DFT results

crystal & space group & system & method & remark & work function Φ [eV] \\
\hline
Ga₂CuAuLa & P4/nmm & (110)-oriented surface, 8.7-Å-thick slab & r²SCAN & - & 3.90 \\
In₂ZnPd₂ & P4/mbm & (100)-oriented surface, 3.4-Å-thick slab & HSE06 & - & 4.14 \\
Ni₅Pd & P6̄2m & (101̄0)-oriented surface, 15.1-Å-thick slab & HSE06 & doubtful & 4.16 \\
TaSi2C3 & I-4m2 & (100) surface, 9.5 Å film & PBEsol & - & 4.25 \\
LaIr2Al2 & - & (100) film, about 8 Å thick (on the ordered crystal's own axes), with Ga for the outermost Al & HSE06 & - & 3.94 \\
Ag₂TiHf & P4mm & (110)-oriented surface, 4.7-Å-thick slab & r²SCAN & - & 4.04 \\
SrCa5Zn6 & Cmmm & (100) surface, 7.8 Å film & r²SCAN & - & 3.09 \\
VNi3 & Pmmn & (100) surface, 8.1 Å film & HSE12s & - & 4.75 \\
Zn₂ZrMg & - & (110) slab, thickness ~9 Å, Li replacing the outermost Mg atoms & HSE06 & - & 3.76 \\
Pt₅Cr & - & (010) slab, thickness ~12 Å, Ir replacing the outermost Pt atoms & LDA & - & 5.36 \\
Sc₆Se₅S & C2/m & (010)-oriented surface, 17.1-Å-thick slab & r²SCAN & - & 2.98 \\
Ag₄PdCa₅ & P4/mmm & (101)-oriented surface, 14.1-Å-thick slab & HISS & - & 3.18 \\
PtIr₂ & I4/mmm & (100)-oriented surface, 8.2-Å-thick slab & HSE06 & - & 5.17 \\
Pd₄Nb & I4/m & (100)-oriented surface, 9.4-Å-thick slab & WC & - & 4.25 \\
Sc3Pt4In & R-3m & (10-10) surface, 6.6 Å film & HSE12s & - & 3.60 \\
AlGaPtSc & - & (110) slab, around 12 Å in thickness, indices relative to the ordered structure's axes, outermost Sc exchanged for Ti & r²SCAN & - & 3.85 \\